Computed values

Pt2Cd3 (space group P-3m1)
functional: PET-OMat-S (machine-learned potential)
bulk modulus: 101 GPa

PtSiP2 (space group P-4m2, tetragonal)
functional: DFT (PBEsol)
bulk modulus: 124 GPa

Mg2AgAlS4 (space group I-42m, tetragonal)
functional: PET-OMAD-S (machine-learned potential)
bulk modulus: 62 GPa

Ga2TeS (space group P6_3mc, hexagonal)
functional: MACE-MPA-0+D3(BJ) (machine-learned potential)
bulk modulus: 30 GPa

Rb2TiBrCl5 (space group I4mm)
functional: PET-OMAD-S (machine-learned potential)
bulk modulus: 12 GPa

NaMg2AlS4 (space group I-42m, tetragonal)
functional: DFT (PBEsol)
bulk modulus: 45 GPa

InBPAs (space group P3m1, trigonal)
functional: DFT (PBEsol)
bulk modulus: 83 GPa

MgCu4Tl (space group F-43m, cubic)
functional: hybrid DFT (HSE06)
bulk modulus: 87 GPa

Ca3PtAl3Sn2 (space group P-62m, hexagonal)
functional: DFT (PBEsol)
bulk modulus: 66 GPa

Hf2PdSi2 (space group Immm)
functional: PET-OMat-S (machine-learned potential)
bulk modulus: 153 GPa

SrMgGa3 (space group I-4m2, tetragonal)
functional: SevenNet-0 (machine-learned potential)
bulk modulus: 39 GPa

NbTi2SiC4 (space group P3m1)
functional: MACE-MPA-0 (machine-learned potential)
bulk modulus: 155 GPa

Sb2S2Se (space group R-3m, rhombohedral)
functional: DFT-LDA
remark: doubtful: it relaxed to a cell whose proportions differ from the given one's by over 8%
bulk modulus: 52 GPa

Y2Au2Te (space group P-6m2, hexagonal)
functional: hybrid DFT (HSE06)
bulk modulus: 69 GPa

AlInB2PAs3 (space group Cm, monoclinic)
functional: MACE-MPA-0+D3(BJ) (machine-learned potential)
bulk modulus: 79 GPa

WRuRhPt (space group Pmmm, orthorhombic)
functional: PET-OMAD-S (machine-learned potential)
bulk modulus: 304 GPa

PdCu6Zn (space group P4/mmm, tetragonal)
functional: MACE-MPA-0 (machine-learned potential)
bulk modulus: 132 GPa

Al2Nb4MoW5 (space group Cm)
functional: DFT (r2SCAN)
bulk modulus: 224 GPa

MoAg (space group Amm2, orthorhombic)
functional: PET-OMat-S (machine-learned potential)
bulk modulus: 123 GPa

Sc3CoPt2 (space group P4/mmm)
functional: DFT (PBEsol)
bulk modulus: 142 GPa

ZrMoCN (space group P31m)
functional: PET-OMAD-S (machine-learned potential)
bulk modulus: 252 GPa

Ga4PAs2Sb (space group I-4, tetragonal)
functional: DFT (PBEsol)
bulk modulus: 67 GPa

BaNbNO2 (space group P4mm, tetragonal)
functional: DFT (r2SCAN)
bulk modulus: 107 GPa

Ga4AlP5 (space group I-4, tetragonal)
functional: HISS
bulk modulus: 96 GPa

TaAu3Al2 (space group P4/mmm, tetragonal)
functional: DFT (PBEsol)
bulk modulus: 164 GPa

Zr2AuZn (space group P4mm, tetragonal)
functional: DFT (PBEsol)
bulk modulus: 128 GPa

pyrite-type NiS2 (space group Pa-3)
functional: PET-OMAD-S (machine-learned potential)
bulk modulus: 109 GPa
measured: bulk modulus 109 GPa (vaesite, linear P-V fit to 4 GPa, static compression)

Ru4NiPd3Si4 (space group I-42m, tetragonal)
functional: DFT (r2SCAN)
remark: doubtful: the cell is unstable against strain in DFT
bulk modulus: 200 GPa

GaAlSe3 (space group R32)
functional: PET-OMAD-S (machine-learned potential)
bulk modulus: 75 GPa

Pb5Sn3 (space group R3m, rhombohedral)
functional: hybrid DFT (HSE06)
bulk modulus: 33 GPa

Hg2Br3I (space group Cm, monoclinic)
functional: DFT-LDA
bulk modulus: 15 GPa

AuPd5As (space group P4/mmm)
functional: SevenNet-0 (machine-learned potential)
bulk modulus: 140 GPa